Compound	Symmetry	Case	Theory	Remark	Substitution energy [eV]
Pb4S3Se	#47	substitutional Cl impurity at the Se site (Cl_Se), 1 in 4	r2SCAN+rVV10	doubtful: it includes the strain energy of another functional's geometry	-0.21
Al8P3As2Sb3	#8	substitutional N impurity at the As site (N_As) (site 1 of 2), 1 in 4	r2SCAN	-	0.70
RuCo8S8	#139	substitutional Cl impurity at the S site (Cl_S) (4-fold site), 1 in 16	r2SCAN	-	1.12
double perovskite Ba2NiOsO6	-	substitutional S impurity at the O site (S_O), 1 in 24	r2SCAN	-	3.29
FePt5	P-62m	Zn substituting for Fe, 1 in 6	PET-OMat-S (machine-learned potential)	-	-0.34
D019 MoCo3	-	substitutional vanadium impurity at the Mo site, 1 in 6	PBEsol	-	-0.45
SnSi5C6	#8	substitutional Ge impurity at the Si site (Ge_Si) (site 2 of 5), 1 in 15	MACE-MPA-0 (machine-learned potential)	-	1.12
K2NiF4-type Ca2SiO4	#139	substitutional Pt impurity at the Ca site (Pt_Ca), 1 in 10	HSE06	doubtful: it includes the strain energy of another functional's geometry	8.46
La2Pd4BiSb3	P-4m2	Cu substituting for Pd (site 2 of 3), 1 in 16	r2SCAN	-	0.86
B20 PtAl	P213	Bi substituting for Pt, 1 in 16	HSE06	-	5.44
GaSe	P-6m2	Na substituting for Ga (site 1 of 2), 1 in 16	TM	doubtful: it includes the strain energy of another functional's geometry	0.93
kyanite (Al2SiO5)	#2	substitutional Cd impurity at the Al site (Cd_Al) (site 2 of 4), 1 in 8	PBEsol	-	7.72
pyrochlore In2Si2O7	-	substitutional Cd impurity at the In site (Cd_In), 1 in 8	PBEsol	-	2.37
SrAg2Al3	#191	substitutional Au impurity at the Ag site (Au_Ag), 1 in 12	OFR2	doubtful: it includes the strain energy of another functional's geometry	-0.81
AgAlSnSe4	Imma	Hg substituting for Al, 1 in 4	PBEsol	-	2.42
Cd6ZnS2Se5	R3m	In substituting for Cd (site 1 of 6), 1 in 24	HSE06	-	0.98